{"compound": "Si(100)-(2×1) passivated with one Cl per dimer atom (two per dimer)", "system": "etch step H(g) → H (on its neighbour Si), with the surface's Si-Si parted (the first reaction of H• near the Si-Si back bond of (*Si)2(*SiCl)SiCl), periodic surface cell, 1.18 nm² in area", "method": "HSE06-D3(BJ)//r²SCAN+rVV10", "remark": "this method missed its lab check on barriers; a lower path may exist; another bond may react more easily; semilocal DFT tends to lower or remove radicals' barriers; the saddle may be that of another motion", "activation barrier relative to the adsorbed state [eV]": 0.05, "transition-state energy relative to the separated reactants [eV]": 0.03, "activation energy of the reverse reaction [eV]": 0.94, "overall activation barrier (maximum energy increase from any state to a subsequent one) [eV]": 0.05}
{"compound": "trimethylsilylated α-cristobalite SiO2(101) with 2.4 OSiMe3 and 2.4 OH per nm²", "system": "etch step (*O)Si(CH3)3 + HCl(g) + H2O(g) → (*O)SiCl(CH3)2 + CH4(g) + H2O(g) (HCl replacing CH3, with H2O as the proton's relay), periodic surface cell, 1.63 nm² in area", "method": "RPBE//r²SCAN+rVV10", "remark": "r2SCAN+rVV10 missed its lab check on barriers; a higher saddle may lie on the way", "activation barrier relative to the adsorbed state [eV]": 2.54, "transition-state energy relative to the separated reactants [eV]": 2.02, "energy barrier of the back reaction from the adsorbed products [eV]": 2.88}
{"compound": "otherwise H-covered Si(001)-2×1, with its top three layers of Ge", "system": "reaction Cl* + H* → HCl(g) (recombinative desorption) at the two atoms of one dimer (Ge-Cl and Ge-H), slab model with a 2.36 nm² lateral cell", "method": "r²SCAN+rVV10", "remark": "this method missed its lab check on barriers", "energy barrier [eV]": 1.81, "reverse barrier height with respect to the products in their adsorbed state [eV]": 0.02, "overall reaction barrier, maximum energy rise from any state to a subsequent state, including product desorption [eV]": 2.10}